Simulation summary

tetragonal (P42/nmc) HfO₂:Gd with Gd at a cation-site fraction of 6.25% and compensating V_O at an O-site fraction of 1.56%, in-plane cell vectors of the polar phase's (001) plane scaled by -2% biaxial strain, own orientation of lowest energy, one special quasi-random Hf₃₀Gd₂O₆₃ cell by r2SCAN+rVV10 (remark: not checked against measurements) -> ε∞ (mean) 4.74
ferroelectric orthorhombic phase of ZrO₂ with 12.5% Si on cation sites, the dopants filling neighbouring cation layers perpendicular to [100] one after another, variable-cell relaxation to zero stress, Zr₂₈Si₄O₆₄ supercell by r2SCAN+rVV10 (remark: not checked against measurements) -> ε∞ (mean) 4.90
tetragonal Hf₀.₅Zr₀.₅O₂ in P42/nmc with Y at 6.25% and Ce at 3.12% of the cation sites and O vacancies at 1.56% of the O sites for charge neutrality, fully relaxed, single Zr₁₅Hf₁₄Y₂CeO₆₃ SQS by DFT (LDA) (remark: not checked against measurements) -> ε∞ (mean) 5.42
tetragonal (P42/nmc) ZrO2 with V on 12.5% of the cation sites and compensating vacancies on 3.12% of the cation sites, stress-free, one quasi-random Zr27V4O64 cell by DFT (LDA) (remark: not checked against measurements; the tetragonal cell is distorted, and is tetragonal only on average) -> ε∞ (mean) 5.75
tetragonal ZrO₂ in P42/nmc with Ge on 6.25% of cation sites, dopants filling adjacent cation planes in sequence, normal to b of the polar phase, variable-cell relaxation to zero stress, Zr₃₀Ge₂O₆₄ supercell by hybrid DFT (HSE06) (remark: not checked against measurements) -> ε∞ (mean) 4.70
tetragonal (P42/nmc) HfO2 with Gd on 12.5% of the cation sites and compensating vacancies on 3.12% of the O sites, clamped to the polar phase's (001) plane at -2% biaxial strain, in its own lowest orientation, one quasi-random Hf28Gd4O62 cell by DFT (LDA) (remark: not checked against measurements; the tetragonal cell is distorted, and is tetragonal only on average) -> ε∞ (mean) 5.10
polar Pca2₁ ZrO₂ containing Gd on 12.5% of cation sites together with compensating O-site vacancies on 3.12% of O sites, fully relaxed, single Zr₂₈Gd₄O₆₂ SQS by hybrid DFT (HSE06) (remark: not checked against measurements; a more distorted form of the stress-free polar phase is lower) -> ε∞ (mean) 4.52
Hf₀.₅Zr₀.₅O₂ (polar orthorhombic, Pca2_1) co-doped with Y on 12.5% and Ge on 6.25% of cation sites, with charge-compensating vacancies on 3.12% of the O sublattice, fully relaxed, single Hf₁₃Zr₁₃Y₄Ge₂O₆₂ SQS by DFT (r2SCAN) (remark: not checked against measurements) -> ε∞ (mean) 4.65
tetragonal (P42/nmc) Hf0.5Zr0.5O2 with La on 12.5% of the cation sites and W on 6.25% of the cation sites, stress-free, one quasi-random Hf13Zr13La4W2O64 cell by DFT (r2SCAN) (remark: not checked against measurements; the tetragonal cell is distorted, and is tetragonal only on average) -> ε∞ (mean) 4.84
t-phase ZrO₂ (space group P42/nmc) with 12.5 cation% Y and 6.25 cation% W, fully relaxed, single Zr₂₆Y₄W₂O₆₄ SQS by DFT (LDA) (remark: not checked against measurements) -> ε∞ (mean) 5.52
tetragonal polymorph of ZrO₂ (P42/nmc) with titanium replacing 6.25% of the host cations, in-plane cell vectors of the polar phase's (111) plane scaled by 0% biaxial strain, own orientation of lowest energy, one special quasi-random Zr₃₀Ti₂O₆₄ cell by DFT (r2SCAN) (remark: not checked against measurements; the tetragonal cell is distorted, and is tetragonal only on average) -> ε∞ (mean) 5.11
t-phase ZrO₂ (space group P42/nmc) with 3.12 cation% Al and 3.12 cation% Ta, fully relaxed, single Zr₃₀AlTaO₆₄ SQS by r2SCAN+rVV10 (remark: not checked against measurements) -> ε∞ (mean) 5.06
HfO₂:Y,Nb (3.12 and 3.12 cat%, respectively) in the monoclinic P21/c phase, fully relaxed, single Hf₃₀YNbO₆₄ SQS by r2SCAN+rVV10 (remark: not checked against measurements) -> ε∞ (mean) 4.63
polar o-ZrO₂ co-doped on the cation sublattice with Sr (3.12%) and Ta (6.25%), fully relaxed, single Zr₂₉Ta₂SrO₆₄ SQS by DFT (r2SCAN) (remark: not checked against measurements) -> ε∞ (mean) 5.04
tetragonal (P42/nmc) HfO₂:Er with Er at a cation-site fraction of 6.25% and compensating V_O at an O-site fraction of 1.56%, in-plane cell vectors of the polar phase's (001) plane scaled by -2% biaxial strain, own orientation of lowest energy, one special quasi-random Hf₃₀Er₂O₆₃ cell by DFT (PBEsol) (remark: not checked against measurements) -> ε∞ (mean) 5.15
barium-doped HfO₂, monoclinic P21/c polymorph, 6.25% cation-site substitution, 3.12% of O sites vacant as compensation, fully relaxed, single Hf₃₀Ba₂O₆₂ SQS by DFT (r2SCAN) (remark: not checked against measurements) -> ε∞ (mean) 4.48